{"formula": "(010) Ca2N2I surface", "sg": "#15", "case": "d_slab = 8.1 Å", "xc": "hybrid DFT (HSE06)", "remark": "doubtful: this k-mesh is coarse for a metal", "ionisation energy [eV]": 3.50}
{"formula": "(010) MgCuInTe3 surface", "sg": "#8", "case": "d_slab = 8.9 Å", "xc": "DFT (LDA)", "ionisation energy [eV]": 5.19}
{"formula": "(010) Ga2Ti2O7 surface", "sg": "#14", "case": "d_slab = 9.8 Å", "xc": "WC", "ionisation energy [eV]": 7.09}
{"formula": "(100) SrMg2O3 surface", "sg": "#71", "case": "d_slab = 10.0 Å", "xc": "SCAN+rVV10", "ionisation energy [eV]": 4.73}
{"formula": "KBS2", "sg": "R-3c", "case": "(11-20) surface, 7.8 Å film", "xc": "HSE12s", "ionisation energy [eV]": 4.77}
{"formula": "InSiS3", "sg": "#12", "case": "isolated sheet, layer number N = 1", "xc": "PBEsol+D3(BJ)", "ionisation energy [eV]": 5.63}
{"formula": "Bi2PoSe2", "sg": "#160", "case": "isolated sheet, layer count 2", "xc": "rVV10", "remark": "doubtful", "ionisation energy [eV]": 6.07}
{"formula": "(101) tetragonal rutile SnO2 surface", "case": "d_slab = 8.0 Å", "xc": "r²SCAN+SOC", "ionisation energy [eV]": 7.42, "expt.": "SnO2 (P42/mnm): ionisation energy = 7.9 eV"}
{"formula": "CsVCl6", "sg": "C2/m", "case": "(010) surface, 17.2 Å film", "xc": "hybrid DFT (HSE06)", "ionisation energy [eV]": 7.99}
{"formula": "(010) SrBiO2Br surface", "sg": "#11", "case": "d_slab = 10.6 Å", "xc": "r²SCAN+rVV10", "ionisation energy [eV]": 5.35}
{"formula": "CdCl2-type CdBr2", "sg": "#166", "case": "isolated sheet, layer number N = 1", "xc": "rev-vdW-DF2", "ionisation energy [eV]": 7.37}
{"formula": "(010) ordered Mg0.2Cd0.6Hg0.2Te surface", "sg": "#8", "case": "d_slab = 4.6 Å", "xc": "DFT-PBEsol", "ionisation energy [eV]": 5.40}
{"formula": "(10-10) FrRb2Br3 surface", "sg": "#164", "case": "d_slab = 4.3 Å", "xc": "DFT (r2SCAN)", "ionisation energy [eV]": 5.34}
{"formula": "Li4BaAs2", "sg": "R-3m", "case": "(10-11) surface, 11.4 Å film", "xc": "HISS", "ionisation energy [eV]": 3.54}
{"formula": "(11-20) UBi2O6 surface", "sg": "#164", "case": "d_slab = 5.8 Å", "xc": "DFT (r2SCAN)", "ionisation energy [eV]": 5.51}
{"formula": "(110) GeO2 surface", "sg": "#12", "case": "d_slab = 11.3 Å", "xc": "hybrid DFT (HSE06)", "ionisation energy [eV]": 8.28}